Computed values

HSE06 gives yttrium incorporated on the tantalum sublattice in β-NOTa (1/8 substitution) a substitution energy of 2.15 eV.
HSE06 gives a (110)-oriented film of intermetallic HfAuCuIn (t ≈ 9 Å, outermost Cu atoms replaced with Ag) a theoretical band gap of 0.00 eV.